Computed values

r2SCAN run on SrCO₃ (R3m), ε_[11̄00] = +2%, uniaxial finished: total energy per atom referenced to zero strain = 1.931 meV atom⁻¹, uniaxial stress σ (positive in tension) = 2.401 GPa
SevenNet-l3i5 (machine-learned potential) run on ilmenite-type MnNaCl₃, biaxial ε∥ = +3%, (112̄0) plane finished: total energy per atom referenced to zero strain = 5.436 meV atom⁻¹, direction-averaged in-plane stress σip (positive for tension) = 1.163 GPa